* ReNi7 (Fm-3m): r2SCAN meta-GGA net moment 0.48 μB per atom
* Y2Cu2Ge3 (Cmcm): r2SCAN meta-GGA net moment 0.00 μB per atom